When CsCl-type LiAg (space group Pm3̄m) is calculated with PET-OMAD-S (machine-learned potential) (remark: doubtful: the cell and its end members may not have kept one structure), the energy of mixing from Li and Ag in the Im-3m structure is -200.1 meV/atom.